Calculated properties

a free-standing (110) film of 2 cation layers cut from tetragonal (P42/nmc) ZrO2, indexed on a 3.6 × 3.6 × 5.2 Å cell, with 2 × (O replaced by 2 F) on each face per 26 Å² cell
functional: r2SCAN on r2SCAN+rVV10 geometries
remark: not checked against measurements
E(parent bulk) − E(monoclinic P21/c bulk): 79.8 meV per cation